Calculated properties

compound; case; method; remark; ¹⁷⁷Hf isotropic hyperfine parameter a_iso [MHz]; ¹⁷⁷Hf dipolar HFC A_dip (A∥ = A_iso + 2A_dip) [MHz]
baddeleyite-type HfO₂; defect pair of a Li interstitial defect and a Si dopant on a Hf site, charge 0, spin 1/2, about C1 symmetry, nucleus: Hf with 7 O at 2.04 to 2.24 Å, 3.37 Å from the atom with the most spin; r²SCAN on HSE06 geometries; "this charge is never the stable one; the isotropic part lacks core polarization"; 12.9; 0.88